{"formula": "an extra Mo atom in amorphous TeO2", "case": "charge +2, mean over cells' lowest sites", "xc": "r²SCAN", "remark": "a learned potential made the glass", "net atomic charge of Mo from Bader analysis [e]": 2.84, "total spin moment of the cell [μ_B]": 0.0}
{"formula": "adsorbate-free Ge(100) with buckled Ge-Ge dimers in a p(2×2) arrangement", "case": "Mo atom (in MoO2; bonded to 2 O, and to 2 Ge of the surface) of the adsorbed product of the step MoO2Cl* → MoO2* + Cl* (earlier: MoO2Cl2 dissociates at its bond to Cl), coverage 0.78 per nm²", "xc": "r²SCAN on r²SCAN+rVV10 geometries", "remark": "the product may have lower forms; less sure, as electrons probably drifted into a level that the hole pulls down", "final-state partial charge on Mo from Bader analysis, including the charge of the core hole [e]": 1.18, "Bader electrons gained by the adsorbate upon core-hole creation (overestimates the charge transfer)": 0.93}
{"formula": "hydroxylated (-111) face of monoclinic-phase HfO₂ bearing 2.3 terminal and 2.3 bridging OH groups per square nanometer", "case": "Mo atom (in Cl3HMoO; bonded to O and 3 Cl, and to 2 O of the surface) of the adsorbed product of the step O-MoCl4* + H2O → O-MoCl3(OH)* + HCl (earlier: MoCl5 binds at O-H and loses Cl as HCl), coverage 0.76 per nm²", "xc": "r²SCAN on r²SCAN+rVV10 geometries", "remark": "the product may have lower forms", "ground-state QTAIM charge of Mo [e]": 2.31, "final-state partial charge on Mo from Bader analysis, including the charge of the core hole [e]": 2.05, "ground-state spin moment on the molybdenum atom [μ_B]": 0.85, "m_spin at the Mo site (core hole present) [μ_B]": 0.72, "Bader electrons gained by the adsorbate upon core-hole creation (overestimates the charge transfer)": 0.63}
{"formula": "bare Mo(110)", "case": "surface Mo atom (bonded to H and 10 Mo, and to 2 C of the adsorbate; 0.1 Å above the adsorbate-free surface's top heavy atom) beside intact adsorbed (2,4-dimethylpentadienyl)(ethylcyclopentadienyl)ruthenium, coverage 0.89 per nm²", "xc": "r²SCAN on r²SCAN+rVV10 geometries", "remark": "partly dissociated, with a bond stretched by over 18%", "ground-state QTAIM charge of Mo [e]": 0.26, "final-state partial charge on Mo from Bader analysis, including the charge of the core hole [e]": -0.17}